compound	space group	system	theory	mean shift of ²⁷Al [ppm]	largest span of ²⁷Al's shielding [ppm]
ZnAlON	Pmc21	element: Al	GIPAW in r²SCAN-L, on the structure from r²SCAN	100	73